Calculated properties

Cs5KS6 (#38)
functional: DFT (PBEsol)
alloy formation enthalpy from the P-62m parent compounds KS and CsS: 1.51 meV/atom

CsKS2 (#189)
functional: PBEsol+D3
remark: doubtful: it includes the strain energy of another functional's geometry
alloy formation enthalpy from the P-62m parent compounds KS and CsS: 16.62 meV/atom